DFT results

crystal	symmetry	theory	remark	direction-averaged hole mass m_h (harmonic mean) [m_e]
Ba2SnOS3	Immm	MS-PBEl	doubtful	1.447
Mg₄SbPN₆	Cm, no. 8	rVV10	-	1.420